Computed values

crystal & space group & case & experiment & theory & remark & result \\
\hline
B3 Ga1 N2 P2 & - & two-dimensional crystal & - & DFT-r2SCAN & doubtful & E$_{vac}$ − E$_{CBM}$ 3.4 eV \\
Co1 Pd1 & Pm$\bar{3}$m & - & - & AM05 & doubtful: it includes the strain energy of another functional's geometry & ΔH$_f$ 0.2 eV atom⁻¹ \\
ordered Ta$_{0.5}$Nb$_{0.5}$Zn$_2$Tl & P4/mmm & (110) plane strained biaxially by +1%, remaining dimensions unchanged & - & DFT-r2SCAN & - & computed band-gap energy 0.0 eV \\
Cr1 Fe5 Pd2 & I4/mmm & - & - & DFT-r2SCAN & doubtful: the cells may be in different spin or electronic states, so their differences needn't come from the stated change & net spin moment 2.4 μB/atom \\
Fe1 Pd1 S2 & P$\bar{6}$m2 & - & - & OFR2 & - & net spin moment 0.3 μB/atom \\
zinc(II) oxide & R3m & (10$\bar{1}$0) biaxial strain, ε = -2% & unstrained ZnO (P63mc): band gap 3.3 eV (298 K) & DFT-HSE06 & - & computed band-gap energy 2.4 eV \\
Se2S & P21 & -3.6% biaxial strain in the (001) plane & - & r2SCAN+D3(BJ) & doubtful: it relaxed to a cell whose proportions differ from the given one's by over 8% & computed band-gap energy 1.5 eV \\
Mn5ZnGa4 & P4/mmm & +2.4% biaxial strain in the (001) plane & - & DFT-r2SCAN & - & computed band-gap energy 0.0 eV \\
sodium niobium oxide & P4mm & shear strain of +3.6% between the [001] and [110] directions & - & GLLB-SC & - & CBM effective mass 0.61 m₀ \\
Nb1 O4 Rb3 & I$\bar{4}$2m & - & - & DFT-PBEsol & - & average volume per atom 24 Å³/atom \\
strontium digallide & P6/mmm & +4.5% axial strain in the [1$\bar{1}$00] direction & - & DFT-PBEsol & - & lowest zone-center optical phonon frequency (negative if imaginary) 70.47 cm⁻¹ \\
Mn1 Ni14 Sn1 & P4/mmm & - & - & DFT-r2SCAN & - & net spin moment 0.8 μB/atom \\